DFT results

β-gallium sesquioxide, platinum at the gallium position (PtGa), octahedrally coordinated Ga site, q = +1, defect density 1e20 cm⁻³, without phonon-carrier scattering; HSE06 (partly with r2SCAN force constants) + T-matrix and Boltzmann transport (remark: the same calculation in r2SCAN missed its lab check on dopants that give free carriers; the defect's scattering is probably a little low; the longest shear waves are probably too slow); mean phonon-defect scattering rate from the force-constant change alone (1 THz) 0.11 ns⁻¹
NH2/NH-terminated amorphous Si3N4 (4.3 NH2/nm², 4.3 NH/nm²), HfCl4 adsorbed on a full inhibitor layer of 2,2,6,6-tetramethyl-3,5-heptanedione (enol) (bound by Hthd + NH2* → C11H19O2* + NH3; 1.7 per nm²), A = 1.16 nm² per cell; rev-vdW-DF2//r2SCAN+rVV10 (remark: not checked against measurements; one patch of a glass that a learned potential made; the slab has a lower form); molecular adsorption energy (negative if bound) -0.37 eV
gaseous Mo(MeCp)(CO)⁻, triplet, anion of: carbonyl(methylcyclopentadienyl)molybdenum; ωB97X-D3(BJ) (remark: a ground state's spin is unsure); shortest Mo-C distance (center to ligand) 1.897 Å; longest Mo-C distance (center to ligand) 2.409 Å; C-Mo-MeCp angle 126 degrees
YNi2 [Fd-3m], r2SCAN structure; LAK + Boltzmann transport with a constant relaxation time (remark: the same calculation in r2SCAN missed its lab check on Hall coefficients for a constant mean free path; the mean Hall coefficient's sign depends on the scattering that is assumed); ordinary weak-field Hall coefficient at 295 K (negative if electron-like) 3.88 ×10⁻¹⁰ m³/C
clean ruthenium (0001) surface, reaction [C4H9N]H* + Ru(EtCp)2 → [C4H9N]Ru(EtCp)* + EtCpH (Ru(EtCp)2 = bis(ethylcyclopentadienyl)ruthenium) at a full inhibitor layer of butylamine (bound by BuNH2 → C4H10N* + ½ H2; 2.5 per nm²), 10 Pa gas pressure, 1.57 nm² cell; transition-state theory on rev-vdW-DF2//r2SCAN+rVV10 (remark: not checked against measurements; an unconfirmed saddle; with estimated vibrations); log10 of the rate constant of the reaction from the adsorbed state in s⁻¹ (250 °C) -10.9
single O-for-B substitution adjacent to adsorbed atomic hydrogen in a monolayer of hexagonal BN in vacuum; rev-vdW-DF2 (remark: the same atoms are lower as another defect; depends on the cell's size; not checked against measurements); binding energy (positive if they attract) (between neutral defects) 4.77 eV
InGaZnO4 in the amorphous phase, O atom (bonded to 1 Ga and 2 Zn; to 1 Ga and 3 Zn without the defect; 3.96 Å from the defect) at an O vacancy holding one H (charge +1; as H on metal; the missing O was bonded to 1 In, 1 Ga and 2 Zn; nearest metals Ga at 1.9 Å, Zn at 2.3 Å, Zn at 2.4 Å, In at 2.5 Å and Zn at 3.2 Å); HSE06 on r2SCAN geometries (remark: such values missed their lab check; a learned potential made the glass; the sign means little, as η is near 1); quadrupole coupling C_Q of ¹⁷O 5.35 MHz
metal-to-metal interface of fcc Rh(111) with an interfacial Si dose of 3.6 × 10¹⁴ at/cm², bottom-to-top order, close-packed directions parallel, both leads aligned; r²SCAN (remark: an idealized interface; a lower structure may exist); net Bader charge per area of the Si 2.7 e/nm²
gadolinium–cerium co-doped tetragonal HfO2 (P42/nmc), on 6.25% and 3.12% of cation sites respectively, with 1.56% of O sites vacant as compensation, fully relaxed Hf29Gd2CeO63 supercell, one special quasi-random structure; r2SCAN+rVV10 (remark: not checked against measurements; the tetragonal cell is distorted, and is tetragonal only on average; the cell is held, and may deform if free); mean optical permittivity 4.79
α-beryllium monoxide, interstitial hydrogen atom (H_i), charge state -1; r²SCAN (remark: such values missed their lab check); initial-state O 1s binding-energy shift from the perfect crystal (mean over 3 atoms 2.0 Å from the defect's centre, the lower in value of 2 sorts there) -1.08 eV; initial-state O 1s binding-energy shift from the perfect crystal (mean over 3 atoms 2.0 Å from the defect's centre, the higher in value of 2 sorts there) -0.82 eV; initial-state O 1s binding-energy shift from the perfect crystal (mean over 3 atoms 3.3 Å from the defect's centre) -0.89 eV
amorphous oxide with a metal composition of In:Ga:Zn = 2:1:3, O atom (bonded to 3 In and 1 Zn; 2.79 Å from the defect) at an O vacancy holding two H (charge 0; as two H on metals; the missing O was bonded to 1 In and 2 Zn; nearest metals Zn at 2.2 Å, In at 2.2 Å, Zn at 2.4 Å, In at 2.9 Å and Zn at 3.2 Å); LAK on r2SCAN geometries (remark: such values missed their lab check; a learned potential made the glass); quadrupole coupling C_Q of ¹⁷O 2.89 MHz
unimolecular gas-phase decomposition of H2SO4 to SO2(OH) + OH, parent molecule: sulfuric acid; B2GP-PLYP-D3(BJ)//ωB97X-D3(BJ) (remark: not checked against measurements); bond dissociation energy at 0 K 3.75 eV
clean TiN (100) facet, MoCl5 adsorbed on a full inhibitor layer of 1-hexyne (bound by BuCCH → C6H9* + ½ H2; 5.6 per nm²), A = 1.78 nm² per cell; r2SCAN+rVV10 (remark: not checked against measurements; it binds more strongly between the inhibitors; the adsorbed precursor is ionized, so this holds only at about one per cell); molecular adsorption energy (negative if bound) -1.23 eV
unimolecular decomposition of HfCl3(OSiH3)(g) to HfCl2(OSiH3)(g) and Cl(g); CCSD(T)//ωB97X-D3(BJ) (remark: not checked against measurements); bond dissociation energy at 0 K 5.26 eV
outward diffusion of H at the Al/Ir-terminated IrAl(110) surface, 2.0 H atoms/nm², from its most stable site 2.15 to 4.3 Å deep to that up to 2.15 Å deep; RPBE on rescaled rev-vdW-DF2 geometries (remark: not checked against measurements); overall barrier (without zero-point energy) 0.31 eV
Nb(110) + 0.8 Cl nm⁻² (terrace), etch step *NbOCl + *Cl → NbOCl2(g) (the Nb is an adatom, and takes Cl from the terrace), surface area of 1.23 nm² per cell; r2SCAN+rVV10 (remark: not checked against measurements; the open-shell product is less sure); reaction energy (to the separated products) 5.98 eV; desorption energy of the gaseous product 5.67 eV
rock-salt magnesium monoxide, interstitial fluorine atom (F_i), defect charge -1, concentration 1e20 cm⁻³, carrier-phonon scattering not included; HSE06 (partly with r2SCAN force constants) + T-matrix and Boltzmann transport (remark: the same calculation in r2SCAN missed its lab check on dopants that give free carriers; the defect's scattering is probably a little low; may not be converged in the phonon mesh); lattice thermal conductivity at 300 K (free paths limited by boundaries to 20 nm) 15.2 W/(m K); lattice thermal conductivity at 300 K (free paths limited by boundaries to 100 nm) 22.4 W/(m K); lattice thermal conductivity at 300 K (free paths limited by boundaries to 1000 nm) 28.4 W/(m K)
a-C:H with 36 at.% H (modeled as C96H54), one Kr atom; r2SCAN on r2SCAN+rVV10 geometries (remark: not checked against measurements; the glass is a bond-switching model); solution energy at the lowest site (from the free gas, negative if bound, median over 5 cells) 0.02 eV
interstitial Sc impurity in hydrogenated silicon carbonitride dielectric (amorphous SiCN:H, [H] = 39 at.%), charge state q = 0, lowest-energy site per supercell, averaged over supercells; PBEsol on r2SCAN geometries (remark: not checked against measurements; the glass is a bond-switching model); solution energy (against bulk Sc) -0.06 eV; solution energy (against a free Sc atom) -4.60 eV
gas-phase reaction Ir(thd)(cod) → Ir(cod) + thd, cod: 1,5-cyclooctadiene, thd: 2,2,6,6-tetramethyl-3,5-heptanedionato; r2SCAN-D4//PBE0-D3(BJ) (remark: not checked against measurements); bond dissociation enthalpy at 298 K 500.9 kJ/mol
Gd-doped 180° (010) domain wall (Gd on the Hf site) in the polar orthorhombic Pca2_1 phase of HfO2, wall without tetragonal-mode reversal or polar-layer shift, one q = -1 defect per 53 Å² of wall, located at (0, 0, 0) in the non-polar parent cell; r2SCAN on r2SCAN+rVV10 geometries (remark: not checked against measurements; uncorrected for its images' field, which can attract the wall); binding energy to the wall (positive if they attract) 0.056 eV; size of its energy difference between the two domains 0.001 eV
gas-phase reaction Ir(hfac)(CO)2 → Ir(hfac)(CO) + CO, hfac: hexafluoroacetylacetonate; CCSD(T)//PBE0-D3(BJ) (remark: not checked against measurements); reaction enthalpy at 298 K 285.9 kJ/mol
C [Fd-3m], in compression along [111], other stresses relaxed; r²SCAN; distance between the C-C neighbours that the load stretches most (at 0% compressive strain) 1.541 Å; distance between the C-C neighbours that the load stretches most (at 0.8% compressive strain) 1.540 Å; distance between the C-C neighbours that the load stretches most (at 2% compressive strain) 1.538 Å; distance between the C-C neighbours that the load stretches most (at 4% compressive strain) 1.535 Å; distance between the C-C neighbours that the load stretches most (at 6% compressive strain) 1.532 Å; distance between the C-C neighbours that the load stretches most (at 8% compressive strain) 1.528 Å
amorphous SiBCN containing 8 atomic percent hydrogen (modeled as Si28B24N54C8H10), reaction Si-C + H2O → Si-OH + H-C of one molecule with one Si-C bond, site selected as typical, Si–C distance 1.81 Å, first shell of 2 N and 2 C for the attacked Si, 2 B and 2 Si for the leaving C, Si–C–neighbor angles 81°, 104°, 132°; PBE0-D3(BJ) on r2SCAN+rVV10 geometries (remark: not checked against measurements; the glass is a bond-switching model; this glass's gap and easiest reactions may be those of defects); energy of the molecule beside the bond before it reacts (relative to the free gas and the empty glass) -0.70 eV